Q: What does SG4 give for a (100) slab of YPd₂Sn₂ (space group P4/nmm) (4.4 Å thin film)?
A: The specific surface energy is 1.0 J/m².

Task: estimate the MACE-MPA-0 (machine-learned potential) result for a (101̄0) slab of ZrNi₂Sn (space group P6₃/mmc) (11.0 Å thin film).
Answer: specific surface energy 2.0 J/m²